According to DFT (PBE), LaN2 in I4/mmm (spin polarisation off) has a density of 6.33 g/cm³, a cohesive energy of 5.75 eV/atom and a states at Fermi level of 0.68 per eV per atom.
At the r2SCAN meta-GGA level, Ca6RuPt2 in P-62m shows a density of 5.33 g/cm³, an energy above competing phases of 125 meV/atom, a cohesive energy of 3.80 eV/atom and a states at Fermi level of 0.41 per eV per atom.
According to r2SCAN+rVV10, PbZrSi2O8 in P2/c has a density of 5.96 g/cm³ and a cohesive energy of 6.17 eV/atom.
At the r2SCAN+rVV10 level, TlCuBrCl2 in I4/mcm shows a density of 5.81 g/cm³, an energy above competing phases of 6 meV/atom, a cohesive energy of 2.98 eV/atom and a states at Fermi level of 0.19 per eV per atom.
At the BEEF-vdW level, Pd5SbP in P4/mmm shows a density of 9.83 g/cm³ and a states at Fermi level of 0.66 per eV per atom.
According to r2SCAN meta-GGA, Cs2Pt3Tl5 in R-3m (spin polarisation off) has a density of 7.58 g/cm³, a cohesive energy of 3.12 eV/atom and a states at Fermi level of 0.282 per eV per atom.
At the r2SCAN meta-GGA level, PbSi2O5 in Pmn21 shows a density of 4.87 g/cm³, an energy above competing phases of 41 meV/atom and a cohesive energy of 5.87 eV/atom.
According to r2SCAN+rVV10, Li2HfZrSb2 in P-4m2 has a density of 6.23 g/cm³, a cohesive energy of 4.09 eV/atom and a states at Fermi level of 0.652 per eV per atom.
According to vdW-DF-cx, La2SbI2 in P-3m1 has a density of 5.66 g/cm³, an energy above competing phases of -17 meV/atom and a states at Fermi level of 0.39 per eV per atom.
According to r2SCAN meta-GGA, Sr2MgGe2 in Cmcm has a density of 4.18 g/cm³, an energy above competing phases of 16 meV/atom, a cohesive energy of 3.27 eV/atom and a states at Fermi level of 0.12 per eV per atom.
At the r2SCAN+rVV10 level, BaPtP in P213 shows a density of 8.63 g/cm³, a cohesive energy of 5.22 eV/atom and a states at Fermi level of 0.32 per eV per atom.
According to r2SCAN meta-GGA, Y2O2Te in P-3m1 has a density of 5.89 g/cm³, an energy above competing phases of 88 meV/atom and a cohesive energy of 6.41 eV/atom.
At the DFT (PBE) level, Ni3Be in Pm-3m shows a density of 7.59 g/cm³, an energy above competing phases of 72 meV/atom, a cohesive energy of 4.66 eV/atom and a states at Fermi level of 0.80 per eV per atom.
At the r2SCAN+rVV10 level, Mg2P2Se6 in R-3 shows a density of 4.06 g/cm³, an energy above competing phases of -94 meV/atom and a cohesive energy of 3.42 eV/atom.
According to r2SCAN meta-GGA, BaZrF6 in Cmme has a density of 4.74 g/cm³, an energy above competing phases of 9 meV/atom and a cohesive energy of 5.79 eV/atom.
At the r2SCAN meta-GGA level, KAl3Ti2O9 in P-3 shows a density of 3.78 g/cm³, an energy above competing phases of 93 meV/atom and a cohesive energy of 6.23 eV/atom.
At the r2SCAN+rVV10 level, TlBO3 in Pnma shows a density of 8.15 g/cm³, an energy above competing phases of 158 meV/atom and a cohesive energy of 5.04 eV/atom.
At the r2SCAN meta-GGA level, double perovskite Sr2InTaO6 shows a density of 7.01 g/cm³, an energy above competing phases of -42 meV/atom and a cohesive energy of 6.08 eV/atom.
According to r2SCAN meta-GGA, ThCr2Si2-type TbIr2Si2 has a density of 12.14 g/cm³, an energy above competing phases of -95 meV/atom and a states at Fermi level of 0.36 per eV per atom.
According to r2SCAN meta-GGA, Th3Pt4Cu4 in Immm has a density of 13.72 g/cm³, a cohesive energy of 5.89 eV/atom and a states at Fermi level of 0.515 per eV per atom.
At the r2SCAN meta-GGA level, wurtzite BeTe shows a density of 5.01 g/cm³, an energy above competing phases of 6 meV/atom and a cohesive energy of 3.49 eV/atom. Experiment gives BeTe (F-43m) a cohesive energy of 661 kJ/mol, or 3.43 eV per atom (heats of formation). Experiment gives BeTe (zincblende, F-43m) a density of 5.09 g/cm³ (calculated (X-ray) density).
According to DFT (PBE), MgPt6Ag in Fm-3m has a density of 17.09 g/cm³, an energy above competing phases of 49 meV/atom, a cohesive energy of 4.93 eV/atom and a states at Fermi level of 0.96 per eV per atom.
According to r2SCAN+rVV10, NbBO4 in I41/amd has a density of 5.26 g/cm³, an energy above competing phases of -73 meV/atom and a cohesive energy of 6.94 eV/atom. In experiments on it, the density is 5.27 g/cm³ (zircon type, X-ray density).
At the r2SCAN meta-GGA level, YBiO2Cl2 in P4mm shows a density of 6.24 g/cm³, an energy above competing phases of 14 meV/atom and a cohesive energy of 4.87 eV/atom.